When SnS-type PbGeSe2 monolayer with upper Ge–Se and lower Pb–Se sublayers, uncharged 180° domain wall (started on a row with a lower metal, two walls per 6 cells) is calculated with r2SCAN+rVV10 (remark: not checked against measurements; the wall may be at a saddle, and functionals differ widely), the wall line energy γDW (negative values indicate a preference for stripes) is 61.35 meV/Å and the maximum polar displacement between domain walls normalized to the single-domain value is 1.04.

We ran LDA on an uncharged 180° domain wall in an SnS-type monolayer of SiS (started between two rows, two walls per 6 cells) (remark: not checked against measurements; the wall may be at a saddle, and functionals differ widely) and found that its wall line energy γDW (negative values indicate a preference for stripes) is 215.65 meV/Å and its maximum polar displacement between domain walls normalized to the single-domain value is 1.01.

When an uncharged 180° domain wall in an NbOI2-type monolayer of NbOClI (Cl above, I below) (started between two pairs of chains, two walls per 2 cells) is calculated with r2SCAN+rVV10 (remark: not checked against measurements; the wall may be at a saddle, and functionals differ widely), the wall line energy γDW (negative values indicate a preference for stripes) is 0.00 meV/Å and the maximum polar displacement between domain walls normalized to the single-domain value is 0.99.

When SnS-type PbSnTe2 monolayer with upper Sn–Te and lower Pb–Te sublayers, uncharged 180° domain wall (started between two rows, two walls per 10 cells) is calculated with r2SCAN+rVV10 (remark: not checked against measurements; the walls overlap; the wall may be at a saddle, and functionals differ widely), the wall line energy γDW (negative values indicate a preference for stripes) is 6.16 meV/Å and the maximum polar displacement between domain walls normalized to the single-domain value is 0.72.

When an uncharged 180° domain wall in an SnS-type monolayer of GeS (at -2% strain along the armchair axis with the other axis held, started between two rows, two walls per 6 cells) is calculated with LDA (remark: not checked against measurements; the wall may be at a saddle, and functionals differ widely), the wall line energy γDW (negative values indicate a preference for stripes) is 34.93 meV/Å and the maximum polar displacement between domain walls normalized to the single-domain value is 0.41.

We ran r2SCAN+rVV10 on an uncharged 180° domain wall in an SnS-type monolayer of Pb2STe (Pb and S above, Pb and Te below) (started on a row with a lower metal, two walls per 6 cells) (remark: not checked against measurements; the wall may be at a saddle, and functionals differ widely) and found that its wall line energy γDW (negative values indicate a preference for stripes) is 19.46 meV/Å and its maximum polar displacement between domain walls normalized to the single-domain value is 0.99.

We ran PBEsol on an uncharged 180° domain wall in a CuInP2S6-type monolayer of CuYP2S6 (started between two rows of mobile ions, two walls per 4 cells) (remark: not checked against measurements; the wall may be at a saddle, and functionals differ widely) and found that its wall line energy γDW (negative values indicate a preference for stripes) is -18.82 meV/Å, its wall width from the steepest gradient between rows is 5.2 angstrom and its maximum polar displacement between domain walls normalized to the single-domain value is 1.04.